compound & space group & system & functional & result \\
\hline
AgYSrSe3 & #63 & +1.5% biaxial (100) strain at constant perpendicular cell length & MACE-MPA-0 (machine-learned potential) & strain energy 3.233 meV per atom; avg. in-plane stress (+ = tension) 1.274 GPa \\
C18H8N4Te2 & #12 & +2% biaxial (001) strain at constant perpendicular cell length & rVV10 & electronic DOS in a window of about ±0.4 eV centered on the Fermi energy 0.150 states/eV per atom; strain energy 1.083 meV per atom; avg. in-plane stress (+ = tension) 0.696 GPa \\